First-principles data

At the vdW-DF-cx level, the (111) facet of L12 Co3Nb in Pm-3m, no. 221 (10.3 Å film) (remark: doubtful: it includes the strain energy of another functional's geometry) shows a surface energy of 3.3 J/m2.
According to vdW-DF-cx, the (001) facet of NbO4Y in P2/c, no. 13 (10.6 Å film) (remark: doubtful: it includes the strain energy of another functional's geometry) has a surface energy of 1.2 J/m2.
According to PBE, the (010) facet of B2FeNi in P2_1/m, no. 11 (6.0 Å film) (remark: doubtful) has a surface energy of 3.0 J/m2.
According to PBE, the (11-20) surface of CuPt-ordered InAlP2 in R3m (6.0 Å film) (remark: doubtful: it includes the strain energy of another functional's geometry) has a surface energy of 0.7 J/m2.
At the r²SCAN+rVV10 level, the (110) facet of anatase HfO2 in I4_1/amd, no. 141 (7.1 Å film) (remark: doubtful: it includes the strain energy of another functional's geometry) shows a surface energy of 2.1 J/m2.
At the WC level, the (0001) facet of AgLi3 in P6_3/mmc, no. 194 (9.3 Å film) shows a surface energy of 0.8 J/m2.
According to PBEsol, the (001) facet of PtSn4-type IrSn4 (9.5 Å film) has a surface energy of 1.1 J/m2.
According to MACE-MPA-0 (machine-learned potential), the (110) facet of Cd2Te3Zn in Cmc2_1, no. 36 (13.2 Å film) has a surface energy of 0.1 J/m2.
According to AM05, the (0001) facet of D019 AlZr3 (7.5 Å film) has a surface energy of 2.0 J/m2.
At the LDA level, the (100) facet of MgO3Si in C2/m, no. 12 (20.7 Å film) (remark: doubtful: it includes the strain energy of another functional's geometry) shows a surface energy of 1.5 J/m2.
At the PBE level, the (11-20) facet of ordered Al0.5Ga0.5P in P3m1, no. 156 (5.8 Å film) shows a surface energy of 0.8 J/m2.
According to PBEsol, the (110) surface of AlN in F-43m (4.7 Å film) (remark: doubtful: it includes the strain energy of another functional's geometry) has a surface energy of 2.5 J/m2.
At the PBE+D3(BJ) level, the (11-20) facet of ordered InP0.5As0.5 in R3m, no. 160 (4.2 Å film) (remark: doubtful: it includes the strain energy of another functional's geometry) shows a surface energy of 0.6 J/m2.
According to PBEsol, the (11-20) facet of CHfMo in P3m1, no. 156 (7.8 Å film) (remark: doubtful: it includes the strain energy of another functional's geometry) has a surface energy of 3.0 J/m2.
At the AM05 level, the (010) surface of gamma-Y2Si2O7 in P21/c (10.8 Å film) (remark: doubtful: it includes the strain energy of another functional's geometry) shows a surface energy of 1.1 J/m2.
At the LDA (VWN) level, the (110) facet of CsCl-type MgPd in Pm-3m, no. 221 (6.8 Å film) (remark: doubtful: it includes the strain energy of another functional's geometry) shows a surface energy of 1.4 J/m2.
At the WC level, the (001) facet of rutile O2W (6.8 Å film) (remark: doubtful: it includes the strain energy of another functional's geometry) shows a surface energy of 1.8 J/m2.
According to LDA, the (111) surface of antifluorite Li2S in Fm-3m (13.1 Å film) (remark: doubtful: it includes the strain energy of another functional's geometry) has a surface energy of 0.5 J/m2.
According to PBEsol, the (010) facet of CHfN2Ti2 in Imm2, no. 44 (6.5 Å film) has a surface energy of 1.7 J/m2.
At the PBEsol level, the (100) facet of ordered Ta0.5Nb0.5Ru in P2/m, no. 10 (9.0 Å film) shows a surface energy of 2.5 J/m2.
According to PBE, the (001) facet of Ge2Si4Ta3 in C2, no. 5 (13.3 Å film) has a surface energy of 2.0 J/m2.
At the r2SCAN level, the (100) facet of rutile O2Ti in P4_2/mnm, no. 136 (9.2 Å film) (remark: doubtful: it includes the strain energy of another functional's geometry) shows a surface energy of 1.0 J/m2. Experimentally, O2Ti (rutile, P42/mnm) has a mean surface energy of 2.2 J/m² (calorimetry).
At the vdW-DF-C09 level, the (010) facet of O4TiW in Cmmm, no. 65 (6.9 Å film) shows a surface energy of 1.2 J/m2.
According to PBE+D3(BJ), the (100) facet of Al3As5GaIn in Imm2, no. 44 (8.1 Å film) (remark: doubtful: it includes the strain energy of another functional's geometry) has a surface energy of 0.8 J/m2.